crystal	space group	system	functional	result
V₆NiGe	No. 200	-	DFT-LDA	density of states within about 0.2 eV of the Fermi level 1.778 states/eV per atom; largest spin moment on one atom 0.000 μB
TiMo₂S₆	No. 8	(100) in-plane biaxial strain of +1%	DFT-LDA	density of states within about 0.2 eV of the Fermi level 0.366 states/eV per atom
La₃Ru₂Ge₃	No. 12	(010) in-plane biaxial strain of +1%	HSE	density of states within about 0.2 eV of the Fermi level 0.314 states/eV per atom; energy relative to the unstrained cell 2.005 meV/atom; mean in-plane stress, positive in tension 1.349 GPa
Pd₂BiTe	No. 187	[11̄00] axis strained by +2.4%, remaining dimensions unchanged	HISS	density of states within about 0.2 eV of the Fermi level 0.363 states/eV per atom; mean Fermi velocity 6.876 10⁵ m/s; energy relative to the unstrained cell 5.080 meV/atom; uniaxial stress, positive in tension 3.144 GPa
ordered Mo₁.₅W₁.₅Si	No. 155	under biaxial strain of +2% in the (0001) plane, other dimensions fixed	GGA-PBEsol	density of states within about 0.2 eV of the Fermi level 0.478 states/eV per atom; energy relative to the unstrained cell 22.12 meV/atom; mean in-plane stress, positive in tension 11.64 GPa
SrMg2Hg2	I4/mmm	+0.8% biaxial strain in the (100) plane	HSE	density of states within about 0.2 eV of the Fermi level 0.495 states/eV per atom
ZrTaNi₂Ge₄	No. 99	shear strain of +2.4% between the [001] and [100] directions	GGA-PBEsol	density of states within about 0.2 eV of the Fermi level 0.752 states/eV per atom; energy relative to the unstrained cell 2.986 meV/atom; shear stress 2.633 GPa
Ir₃Ge₄	No. 166	-	r²SCAN	density of states within about 0.2 eV of the Fermi level 0.315 states/eV per atom